Q: What does transition-state theory on optB88-vdW//r2SCAN+rVV10 give for the reaction Ru(tmm)(CO)3 → Ru(tmm)(CO)2* + CO* (Ru(tmm)(CO)3 = tricarbonyl(trimethylenemethane)ruthenium) at a full inhibitor layer of acetylacetone (enol) (bound by Hacac → C5H7O2* + ½ H2; 2.5 per nm²) on clean (0001) facet of Ru (1.57 nm² slab cell, gas phase at 10 Pa) (remark: not checked against measurements; from a constrained structure, not a true saddle; the inhibitors move aside, over an unknown barrier; the top may be a constrained point on the way into the layer; with estimated vibrations)?
A: The lg(r_net / s⁻¹) per site, competing pathways excluded, T = 150 °C is -5.0, the lg(r_net / s⁻¹) per site, competing pathways excluded, T = 250 °C is -4.2 and the lg(r_net / s⁻¹) per site, competing pathways excluded, T = 350 °C is -3.7.